Computed values

We ran PET-OMat-S (machine-learned potential) on Ti₃Pt₂NiGe₃ (space group P3m1) and found that its formation energy is -0.79 eV per atom.

When PdSn (space group P6₃/mmc) is calculated with PBEsol, the formation energy is -0.55 eV per atom.

When SrMg₄Ga₂ (space group Cmmm) is calculated with r²SCAN+SOC (remark: doubtful: it includes the strain energy of another functional's geometry), the formation energy is -0.27 eV per atom.

When indium monobismuthide (InBi) (space group P-6m2) is calculated with optPBE-vdW (remark: doubtful: it includes the strain energy of another functional's geometry), the formation energy is 0.07 eV per atom.

When Cs₂Ga₃ (space group I4/mmm) is calculated with PET-MAD-S 1.6 (machine-learned potential), the formation energy is -0.22 eV per atom.

When a sheet of NbTe5 (space group Cmcm) (1 layer) is calculated with HSE06+D3(BJ) (remark: doubtful: it includes the strain energy of another functional's geometry), the formation energy is -0.06 eV per atom.

When NaMg₂InSe₄ (space group I-42m) is calculated with PBEsol, the formation energy is -0.98 eV per atom.

We ran TPSS on Ca₂NbN₃ (space group C2/c) and found that its formation energy is -1.21 eV per atom.